Computed values

Al at the Σ13 (510)[001] symmetric tilt grain boundary in bcc Mo (substituting for Mo, 1.32 solute atoms per nm²) was studied in LAK + Landauer transport (remark: the same calculation in r2SCAN missed its lab check on pure metals' clean boundaries; may not be converged), where its added area-specific resistance vs. the undoped boundary equals 0.097 fΩ m², its area-specific resistance equals 0.721 fΩ m², its average probability of electron reflection equals 46.2 % and its area-normalised Landauer conductance, G/A equals 0.6408 ×10¹⁵ S/m².